Simulation summary

amorphous InGaZnO4 generated with a cooling rate of 270 K/ps, O atom (bonded to 2 In and 2 Zn; 3.30 Å from the defect) at an O vacancy holding one H (charge +1; as H on metal; the missing O was bonded to 2 In, 1 Ga and 1 Zn; nearest metals Ga at 1.8 Å, Zn at 2.2 Å, In at 2.6 Å, In at 2.8 Å and Ga at 3.3 Å) | r²SCAN (remark: not checked against measurements; a learned potential made the glass; without the cell's charged background, about 0.2 eV higher per unit of positive charge; with the core hole its sign may differ) | initial-state O 1s binding energy relative to the average for oxygen in the defect-free film: 0.41 eV | initial-state O 1s core-level shift (CLS) from the same atom's binding energy in the pristine structure: 0.28 eV
a 2-atom Cu cluster on α-cristobalite SiO2(101) with 4.9 F per nm², lowest form found, unreacted with the surface | HSE06+D3(BJ)//r²SCAN+rVV10 (remark: the same calculation in r2SCAN+rVV10 missed its lab check) | energy released per atom when isolated adatoms aggregate into the cluster (positive if exothermic): 0.96 eV | single-atom removal energy, referenced to an isolated adatom on the surface: 1.93 eV | per-atom atomization energy of the supported cluster, to free atoms and the bare surface: 1.18 eV